formula, symmetry, system, method, EA [eV]
GeSc4Te4(110) surface, "C2/m, no. 12", 3.8 Å film, HSE06, 3.97
N2Sn(001) surface, "Pa-3, no. 205", 10.2 Å film, r2SCAN, 3.78